formula, space group, case, theory, remark, result
GaN, -, "complex of a Cd-on-Ga substitution and an interstitial F atom, charge -1, spin 1/2, about C1 symmetry, nucleus: N with 3 Ga at 1.88 to 2.02 Å and 1 Cd at 2.52 Å, with the most spin", DD-PBE0 on HSE06 geometries, -, ¹⁴N Fermi contact hyperfine constant 23.2 MHz; dipolar hyperfine coupling T of ¹⁴N (A∥ = A_iso + 2T) 34.4 MHz; ¹⁴N nuclear quadrupole coupling constant 4.48 MHz; Voronoi spin population of the atom 0.723 electrons
c-BN, -, "complex of a C-on-B substitution and a B monovacancy, charge -1, spin 1/2, about Cs symmetry, nucleus: N with 3 B at 1.51 to 1.52 Å, with the most spin", r2SCAN on HSE06 geometries, in a test radical the isotropic part was over 25% off the all-electron value, ¹⁴N Fermi contact hyperfine constant 64.6 MHz; dipolar hyperfine coupling T of ¹⁴N (A∥ = A_iso + 2T) 32.1 MHz
AlN, -, "complex of a Ge-on-Al substitution and a Ge-on-Al substitution, charge -1, spin 1/2, about Cs symmetry, nucleus: N with 3 Al at 1.87 to 1.91 Å and 1 Ge at 2.01 Å, 2.01 Å from the atom with the most spin, mean of 2 alike", r2SCAN on HSE06 geometries, this charge is never the stable one; in a test radical the isotropic part was over 25% off the all-electron value, ¹⁴N Fermi contact hyperfine constant 65.8 MHz; dipolar hyperfine coupling T of ¹⁴N (A∥ = A_iso + 2T) 4.77 MHz
beta-Si₃N₄, -, "complex of a Si-on-N antisite defect and a Ti-on-Si substitution, charge +3, spin 1, on the N site with 3 Si at a mean 1.74 Å, about Cs symmetry, nucleus: N with 3 Si at 1.74 to 1.78 Å and 1 Ti at 2.59 Å, 2.59 Å from the atom with the most spin, mean of 2 alike", HSE, -, ¹⁴N Fermi contact hyperfine constant 2.32 MHz; dipolar hyperfine coupling T of ¹⁴N (A∥ = A_iso + 2T) 0.39 MHz; ¹⁴N nuclear quadrupole coupling constant -1.69 MHz; nuclear quadrupole coupling asymmetry η 0.46; Voronoi spin population of the atom 0.018 electrons; local s-channel spin population (PAW-sphere projection) 0.001 electrons
α-Al2O3, R-3c, "N on O's site next to Zr on Al's site, charge -1, spin 1/2, about C1 symmetry, nucleus: N with 3 Al at 1.83 to 1.92 Å and 1 Zr at 2.06 Å, part of the defect, 2.06 Å from the atom with the most spin", PBEsol on HSE06 geometries, -, ¹⁴N Fermi contact hyperfine constant -1.20 MHz; dipolar hyperfine coupling T of ¹⁴N (A∥ = A_iso + 2T) 0.26 MHz; ¹⁴N nuclear quadrupole coupling constant -1.32 MHz; Voronoi spin population of the atom -0.003 electrons